Calculated properties

- gaseous TeO2Cl2, name: dichlorodioxotellurium: ωB97X-D3(BJ) centre-to-ligand Te–O distance 1.761 Å, centre-to-ligand Te–Cl distance 2.275 Å, Cl–Te–Cl valence angle 98 degrees, angle between the Te–Cl and Te–O bonds 108 degrees, O–Te–O valence angle 124 degrees
- the reaction SiHF3* → SiF3* + H* on Ru/Si-terminated CsCl-type RuSi(110): optB88-vdW//rev-vdW-DF2 (remark: the same calculation in rev-vdW-DF2 missed its lab check; the path may rise further; it probably has a faster way to split; only an estimate, as no saddle converged) E_TS relative to the gas-phase reactant -0.22 eV
- formation of Cu(C2H5)(acac) and Zn(C2H5)(acac) from Cu(acac)2 and Zn(C2H5)2 by gas-phase ligand exchange, acac: acetylacetonate: PBE0-D3(BJ)//ωB97X-D3(BJ) (remark: not checked against measurements) ΔH_rxn at 298 K 13.2 kJ mol⁻¹
- the aqueous cleavage of the Mo-O bond of MoO2(OH)-OMoO2OH (a cluster model of MoO3) by H3PO4, 3 further explicit waters, etchant at 1 mol/L, a path on which the metal first binds the new group: ωB97M-V/C-PCM//B3LYP-D4 (remark: this method missed its lab check; includes the metal's uptake of water; the metal may hold too few waters; forms with a further bridge, which can be much lower, were left out) Gibbs free energy of the reactant complex relative to the separated reactants at 25 °C 9.0 kJ mol⁻¹, G(TS1) − G(separated reactants) for Mo–O formation at 25 °C 27.2 kJ mol⁻¹, ΔG of the intermediate vs. separated reactants (bond intact, new ligand other than H2O on the metal, 25 °C) 19.6 kJ mol⁻¹, Gibbs free energy of TS2 (Mo–O bond cleavage) relative to the separated reactants at 25 °C 20.6 kJ mol⁻¹, relative Gibbs energy of the post-reaction complex (25 °C, separated reactants as zero) 18.8 kJ mol⁻¹